Calculated properties

MgHgSe2 (Cm) by r²SCAN+rVV10 -> mean Bader basin volume (Mg) 6.5 Å³, mean Bader basin volume (Hg) 26.1 Å³, mean Bader basin volume (Se) 33.6 Å³
Mg2Pd6Cu (P42/mnm, no. 136) by r2SCAN -> mean Bader basin volume (Mg) 5.3 Å³, mean Bader basin volume (Pd) 18.3 Å³, mean Bader basin volume (Cu) 12.1 Å³
Y2RhPd3Ga4 (P-4m2) by r2SCAN -> shear modulus 24.4 GPa, Young's modulus 68.7 GPa, Poisson ratio 0.41, density 8.06 g/cm³, hydrostatic bulk modulus 125 GPa, universal anisotropy index 2.2
Fe3Co4Al (P4/mmm, no. 123) by r2SCAN -> states at the Fermi level 0.18 per eV per atom
Ti4Pt2O (Fd-3m, no. 227) by r2SCAN -> magnetisation 0.11 T, spin polarisation at Fermi level 82 %
Ag2PdAlF6 (P-1) by r²SCAN shifted to the HSE06 gap -> refractive index at 589 nm (at 46° from b) 1.77, refractive index at 589 nm (at 43° from a) 1.83, refractive index at 589 nm (at 10° from c) 2.13
Y3Mg3PtAu2 (P-62m, no. 189) by r2SCAN -> states at the Fermi level 0.84 per eV per atom
Ca2ZrSnO6 (R3) by r²SCAN shifted to the HSE06 gap -> onset of direct absorption at 1 per μm 6.20 eV, computed onset above band gap 0.21 eV, onset of direct absorption at 10 per μm 6.46 eV, direct absorption at 589 nm 0.00 per μm, efficiency of an ideal solar cell 0.5 μm thick by direct absorption 0.0 %